Simulation summary

Sc<sub>3</sub>GaO (C2/c, no. 15) by r²SCAN -> elastic constant (C11) 182 GPa, elastic constant (C12) 57.7 GPa, elastic constant (C13) 32.6 GPa, elastic constant (C22) 142 GPa, elastic constant (C23) 58.6 GPa, elastic constant (C33) 189 GPa
Ca3N2 (C2/m) by r²SCAN -> elastic constant (C11) 101 GPa, elastic constant (C12) 65.1 GPa, elastic constant (C13) 48.0 GPa, elastic constant (C22) 140 GPa, elastic constant (C23) 33.5 GPa, elastic constant (C33) 145 GPa
Sr2Cu2SbAs (P-6m2) by r²SCAN -> elastic constant (C11) 135 GPa, elastic constant (C12) 38.4 GPa, elastic constant (C13) 27.9 GPa, elastic constant (C33) 81.5 GPa, elastic constant (C44) 34.5 GPa
ScPd<sub>3</sub>Au<sub>2</sub> (Cmmm, no. 65) by r²SCAN -> elastic constant (C11) 207 GPa, elastic constant (C12) 128 GPa, elastic constant (C13) 141 GPa, elastic constant (C22) 216 GPa, elastic constant (C23) 129 GPa, elastic constant (C33) 214 GPa